## Fe3Pt7 in C2/m
r²SCAN results
nearest neighbours (Fe–Pt): 2.59 Å

## TaZrYN3 in P2_1/m
r²SCAN results
field gradient Vzz (Y): -1.70 ×10²¹ V/m²
field gradient's asymmetry (Y): 0.19
field gradient Vzz (Zr): 5.65 ×10²¹ V/m²
field gradient's asymmetry (Zr): 0.21
quadrupole coupling size (Zr): 24.1 MHz
highest NQR line (Zr): 7.16 MHz

## Sn2Bi5O12 in C2/m
r²SCAN results
mean Bader charge (Bi): 2.00 e
mean Bader charge (Sn): 2.53 e
mean Bader charge (O): -1.26 e

## NbCuF6 in P-31c
r²SCAN results
volume: 13.6 Å³/atom

## lanthanum tetraphosphate in C2/c
r2SCAN shifted to the HSE06 gap results
refractive index at long wavelengths: 1.61
electronic permittivity: 2.60
refractive index at 589 nm: 1.62
birefringence at long wavelengths: 0.028
birefringence at 589 nm: 0.029
Abbe number: 75

## SnRh2Sr6 in Immm
r²SCAN results
net spin moment (with spin-orbit coupling): 1.34 μB per formula unit

## BaCaGa2 in P4/mmm
r²SCAN results
bulk modulus: 34 GPa

## BaAu10In2 in Fmmm
r²SCAN results
formation energy: -0.25 eV/atom

## SrAu4Sn6 in I-42m
r²SCAN results
states at Fermi level with spin-orbit coupling: 0.29 per eV per atom

## PdTi2Si2 in P4/mbm
r²SCAN results
resistivity times mean free path along worst axis: 38.1 ×10⁻¹⁶ Ω m²

## Fe4HfMg in F-43m
r²SCAN results
calculated band gap with spin-orbit coupling: 0.00 eV

## Al4IrRhSc2 in Amm2
r²SCAN results
interband ε2 (3 eV): 12
interband ε2 (5 eV): 8.0